Formula & Symmetry & Case & Method & Result \\
\hline
tetragonal AlW$_2$ & P4/nmm & - & r2SCAN & net spin moment 0.00 μB/atom \\
tetragonal Ga$_2$ZnSiP$_4$ & I-42m & - & r2SCAN & volume 19.6 A^3/atom \\
rhombohedral Sb$_9$Te$_4$ & R-3m & - & optB88-vdW & volume 32.5 A^3/atom \\
L10 PtZn & P4/mmm & (102) surface & r2SCAN & surface formation energy 1.68 J/m² \\
orthorhombic Li$_2$SiSe$_2$S & Cmc2$_1$ & - & r2SCAN & energy separation to the next conduction band at the CBM 0.43 eV; smallest energy separation to the next band among states near the valence band maximum 0.00 eV; minimum eigenvalue of the hole effective-mass tensor 0.61 m_0; effective hole mass m$_h$* along the direction of largest mass 2.99 m_0; magnitude of the exchange splitting of the valence band edge 0.00 eV; energy separation between the highest and second-highest valence bands at the VBM k-point 0.02 eV \\
trigonal GaCr$_3$W$_2$ & P-3m1 & - & revTPSS & net spin moment 0.48 μB/atom \\
monoclinic Ta$_4$Hf$_2$LuN$_8$ & P2/m & - & PBEsol & D$_{calc}$ 13.00 g/cm3; energy above the convex hull of competing phases 80 meV/atom; Fermi-level density of states 0.13 per eV per atom \\
(331) cubic Pt$_2$MgSc surface & Fm-3m & - & r2SCAN & work function Φ 3.98 eV \\